DFT results

Calculations on BaSrZrRuO6 in No. 47 with SevenNet-0 (machine-learned potential) yield a volume of 14.1 Å³/atom.
With DFT (PBEsol), we obtain for hcp Co in P63/mmc (+1.2% biaxial strain in the (0001) plane) (remark: doubtful) a ⟨v_F⟩ of 3.433 10⁵ m/s.